Computed values

Within HSE, Ba4Ga2O7 (P21/c) is found to have a calculated minimum direct band gap of 5.08 eV and a calculated SOC-corrected band gap of 5.04 eV.

Within HSE, CmOBr (P4/nmm) is found to have a calculated minimum direct band gap of 5.25 eV and a calculated SOC-corrected band gap of 4.92 eV.

CaHgSiO$_4$·H$_2$O (Cc, #9) was studied in HSE, where its calculated minimum direct band gap equals 3.97 eV, its calculated SOC-corrected band gap equals 3.79 eV and its calculated minimum direct band gap with spin-orbit coupling equals 3.97 eV.

Within HSE, K(UO2)2(C2O4)2(OH)·2H2O (P21/m) is found to have a calculated minimum direct band gap of 4.33 eV, a calculated SOC-corrected band gap of 4.05 eV and a calculated minimum direct band gap with spin-orbit coupling of 4.05 eV.

C6H10CdN4O8S2 (P21/c) was studied in HSE, where its calculated minimum direct band gap equals 5.98 eV and its calculated SOC-corrected band gap equals 5.97 eV.

PdC$_6$N$_4$H$_8$Cl$_2$ (P-1, #2) was studied in HSE, where its calculated minimum direct band gap equals 3.72 eV and its calculated SOC-corrected band gap equals 3.67 eV.

At1 H1 O1 Ra2 (C2/m, #12) was studied in HSE, where its calculated minimum direct band gap equals 3.77 eV, its calculated SOC-corrected band gap equals 3.31 eV and its calculated minimum direct band gap with spin-orbit coupling equals 3.31 eV.

Within r²SCAN+rVV10, Ba1 Br9 Cs3 Mg2 (P-3m1, #164) is found to have a calculated minimum direct band gap of 4.52 eV.

C$_6$H$_7$N$_3$OS (P-1, #2) was studied in r²SCAN+rVV10, where its calculated minimum direct band gap equals 2.43 eV.

Within HSE, Ca1 Ge1 Hf1 O5 (C2/c, #15) is found to have a calculated minimum direct band gap of 5.62 eV, a calculated SOC-corrected band gap of 5.61 eV and a calculated minimum direct band gap with spin-orbit coupling of 5.61 eV.

H3 La1 S3 (P6$_3$/m, #176) was studied in HSE, where its calculated minimum direct band gap equals 3.39 eV and its calculated SOC-corrected band gap equals 3.38 eV.

Fe1 P4 Ru1 (P2/m, #10) was studied in HSE, where its calculated minimum direct band gap equals 1.72 eV and its calculated SOC-corrected band gap equals 1.14 eV.